non-crystalline B54C46 (1.868 g/cm3)
functional: r2SCAN+rVV10
remark: a learned potential made the glass; this method failed its lab check; its conductivities tend to be low
100 K thermal conductivity by the Allen-Feldman (AF) method: 0.396 W/m·K
150 K thermal conductivity by the Allen-Feldman (AF) method: 0.699 W/m·K
200 K thermal conductivity by the Allen-Feldman (AF) method: 0.983 W/m·K
250 K thermal conductivity by the Allen-Feldman (AF) method: 1.22 W/m·K
400 K thermal conductivity by the Allen-Feldman (AF) method: 1.69 W/m·K
500 K thermal conductivity by the Allen-Feldman (AF) method: 1.86 W/m·K